monoclinic CdPb4Te5 (C2/m, #12), (100) surface plane, 11.6 Å film by GGA-PBEsol → surface energy 0.46 J/m2
tetragonal ordered Zr0.5Ti1.5Ge (I4mm, #107), (100) surface plane, 5.6 Å film by PET-MAD-S 1.6 (machine-learned potential) → surface energy 2.10 J/m2
Hf2CrB6 (P6/mmm), (10-10) surface, 18.4 Å film by HSE (remark: doubtful: it includes the strain energy of another functional's geometry) → surface energy 3.31 J/m2
La3NPBi (P21/m), (001) surface, 9.3 Å film by PET-OMat-S (machine-learned potential) → surface energy 0.55 J/m2
monoclinic Li2O3Ta (C2/m, #12), (010) surface plane, 8.8 Å film by HSE → surface energy 1.79 J/m2
YbNi4As2 (P42/mnm), (001) surface, 7.4 Å film by r²SCAN+rVV10 (remark: doubtful: it includes the strain energy of another functional's geometry) → surface energy 1.93 J/m2
orthorhombic PtRhW (Imm2, #44), (100) surface plane, 6.8 Å film by PET-OMat-S (machine-learned potential) → surface energy 2.56 J/m2
Zn2Ga2Al3 (C2/m), (100) surface, 17.1 Å film by HSE (remark: doubtful: it includes the strain energy of another functional's geometry) → surface energy 0.80 J/m2
rhombohedral BaCaGaIr (R3m, #160), (11-20) surface plane, 6.5 Å film by GGA-PBEsol → surface energy 0.75 J/m2
hexagonal AuBaGe (P-6m2, #187), (11-20) surface plane, 4.4 Å film by r²SCAN → surface energy 0.72 J/m2
LuScO3 (P63/mmc), (11-20) surface, 7.0 Å film by r²SCAN → surface energy 1.45 J/m2
tetragonal AlAs3B2 (I-4m2, #119), (100) surface plane, 3.5 Å film by GGA-PBEsol → surface energy 0.74 J/m2
tetragonal RuSn3Y (I4mm, #107), (100) surface plane, 4.7 Å film by HSE (remark: doubtful: it includes the strain energy of another functional's geometry) → surface energy 0.83 J/m2
monoclinic CCrMoSi2Y2 (Cm, #8), (010) surface plane, 7.4 Å film by r²SCAN → surface energy 2.20 J/m2
orthorhombic LaPSe (Pnma, #62), (110) surface plane, 10.3 Å film by r²SCAN → surface energy 0.70 J/m2
ScMo2Al4 (I4/mmm), (101) surface, 8.2 Å film by DFT-LDA (remark: doubtful: it includes the strain energy of another functional's geometry) → surface energy 2.01 J/m2